compound & symmetry & system & method & remark & result & experiment \\
\hline
beta-O4SiSr2 & - & Ge_O defect (site 3 of 4), 1 in every 16 substituted & LDA & doubtful: it includes the strain energy of another functional's geometry & energy of substitution 9.10 eV & - \\
BaBr3Rb & Pmmn, no. 59 & (1 0 0) facet, 4.9 Å thick layer & HSE06 & - & ionization energy 7.23 eV & - \\
CuS4SbSn & Imma, no. 74 & neutral S_i defect, relative to the pure elements, supercell of 28 atoms & PET-OMat-S (machine-learned potential) & - & formation energy E_f 1.05 eV & - \\
Co2Cu2Ni & C2/m, no. 12 & - & EAM (force field) & - & vt (polycrystal) 2.753 km s⁻¹; elastic-constant Debye temperature TD 408.2 K & - \\
Ag6Se8SnZr & Amm2, no. 38 & - & PET-OMat-S (machine-learned potential) & - & mean atomic volume 27.9 Å³ per atom & - \\
BiCaCu & P6_3mc, no. 186 & (10-10) facet, 4.0 Å thick layer & PBEsol & - & γ_surf 0.82 J m-2 & - \\
IrO6Sr4 & R-3c, no. 167 & Cl_O defect, 8.33% Cl-doped & HSEsol & - & calculated maximum gap around the Fermi energy 2.045 eV; total magnetization of the cell 1 Bohr magnetons; largest local spin magnetic moment μ_spin 0.670 Bohr magnetons & - \\
ilmenite-type O3TiZn & R-3, no. 148 & As_Ti defect, 1 in every 8 substituted & EV93 & - & total magnetization of the cell 0.996 Bohr magnetons; largest local spin magnetic moment μ_spin 0.243 Bohr magnetons & - \\
Fe3Ni2Pt2 & P-1, no. 2 & - & PBEsol & - & mean atomic volume 12.3 Å³ per atom & - \\
cubic La2O3 & - & - & r2SCAN+rVV10 & - & formation enthalpy -3.72 eV atom⁻¹ & La2O3 (hexagonal, P-3m1): formation enthalpy -428.7 kcal/mol (298.15 K) \\
3R-TaSe2 & R3m & Bi substituting for Ta, 6.25% Bi & rVV10 & - & N(E) within ~0.4 eV of EF 0.577 states/eV per atom & - \\
Hg7Se3Te4 & Cm, no. 8 & Ga_Hg defect (site 6 of 7), 1 in every 21 substituted & HSE06 & - & calculated highest occupied to lowest unoccupied eigenvalue gap 0.000 eV & - \\